Computed values

rev-vdW-DF2 run on Sn3GeO4 (P1, triclinic) finished: E_f = -1.4 eV/atom
HSE06 run on FeSeS (P21/c), (010) surface, 13.8 Å film (remark: doubtful: the k-points may have missed a band edge, or a crossing of bands) finished: theoretical energy band gap = 1.7 eV
GAM run on (100) LaAg2Al2 surface (P4/nmm, tetragonal), 13.2 Å film (remark: doubtful: it includes the strain energy of another functional's geometry) finished: specific surface energy = 1.1 J m⁻²
vdW-DF-cx run on tungsten diarsenide (WAs2) (C2/m, monoclinic), Cl-for-As substitution (8-fold site), 1 in 24 finished: electronic density of states near the Fermi level (within about 0.4 eV) = 0.413 states/eV per atom